Calculated properties

| compound | case | functional | remark | result |
|---|---|---|---|---|
| NH<sub>2</sub>* + O* -> NH* + OH* on Ru (10-11) | - | RPBE//rev-vdW-DF2 | not checked against measurements | reaction energy with each species adsorbed separately 0.14 eV |
| methylated amorphous SiO2 (a model of SiOCH), with 2.8 Si-CH3 and 1.4 OH per nm² | reaction OH* + MeSO3H → O3SMe* + H2O (MeSO3H = methanesulfonic acid), 1.45 nm² cell | ωB97M-V//r2SCAN+rVV10 | not checked against measurements; one patch of a glass that a learned potential made; the slab may have a lower form | ΔE<sub>r</sub> for forming the adsorbed products from the non-interacting reactants -0.69 eV; ΔE<sub>rxn</sub> (separated reactants → separated products) -0.31 eV; desorption energy of the gaseous by-product 0.37 eV |
| the reaction cyclo[CH2CH2CH2CHCH]* → cyclo[CH2CH2CHCHCH]* + H* on Mo(111) | - | r2SCAN+rVV10//rev-vdW-DF2 | not checked against measurements | reaction energy with each species adsorbed separately -0.29 eV |
| CH<sub>2</sub>CCH(a) → CH<sub>2</sub>C(a) + CH(a) on the copper (111) surface | - | optB88-vdW//rev-vdW-DF2 | not checked against measurements | reaction energy with each species adsorbed separately 1.30 eV |
| reaction Ti(N(CH3)2)2* → Ti(N(CH3)2)* + N(CH3)2* on Al-terminated γ-TiAl(110) | - | r2SCAN+rVV10//rev-vdW-DF2 | this method puts whole depositions too far uphill; the energy of spin polarization is rev-vdW-DF2's; the slab's lower magnetic state isn't used | reaction energy with each species adsorbed separately 0.85 eV |
| amorphous Si3N4 with 4.3 NH2 and 4.3 NH per nm² | reaction [C5H7O2]* + MoO2Br2 → Br* + [C5H7O2]MoO2Br at a full inhibitor layer of acetylacetone (enol) (bound by Hacac + NH2* → C5H7O2* + NH3; 3.4 per nm²), 1.16 nm² cell | HSE06-D3(BJ)//r2SCAN+rVV10 | not checked against measurements; its edge-sharing tetrahedra may be unusually reactive; one patch of a glass that a learned potential made; the slab has a lower form | ΔE<sub>r</sub> for forming the adsorbed products from the non-interacting reactants -0.84 eV; ΔE<sub>rxn</sub> (separated reactants → separated products) 0.13 eV |
| CHCHO* → C<sub>2</sub>H<sub>2</sub>* + O* on Rh(111) | - | RPBE//rev-vdW-DF2 | not checked against measurements | reaction energy with each species adsorbed separately -0.14 eV |
| reaction Ti(CH3CH(CH2)CH3)(N(CH3)2)2Cl* → Ti(CH3C(CH2)CH3)(N(CH3)2)2Cl* + H* on Al-terminated Al3Ti(110) | - | rev-vdW-DF2 | this method puts whole depositions too far uphill | reaction energy with each species adsorbed separately 0.32 eV |
| Si(110), with one H on each top Si atom | reaction PH3 → PH2* + H* (opening one of the surface's Si-Si bonds), 1.25 nm² cell | HSE06-D3(BJ)//r2SCAN+rVV10 | not checked against measurements | ΔE<sub>r</sub> for forming the adsorbed products from the non-interacting reactants 0.20 eV |
| (001)-(2×1) surface of Si, clean away from the reaction site | reaction Cl* + H* → HCl(g) (recombinative desorption) at neighbouring atoms of two dimers in one row (Si-Cl and Ge-H), cell cross-section 2.36 nm² parallel to the surface | rev-vdW-DF2//r2SCAN+rVV10 | not checked against measurements; the reference surface relaxed to a lower form | overall reaction energy, products separated 1.85 eV |
| the reaction H2O* → OH* + H* on Si-terminated NiSi2(111) | - | rev-vdW-DF2 | not checked against measurements | reaction energy with each species adsorbed separately -1.16 eV |
| CH<sub>2</sub>NH<sub>2</sub>* → CH<sub>2</sub>NH* + H* step on the Si-terminated RhSi(011) slab (MnP prototype, axes b < a < c) | - | RPBE//rev-vdW-DF2 | not checked against measurements | reaction energy with each species adsorbed separately 0.21 eV |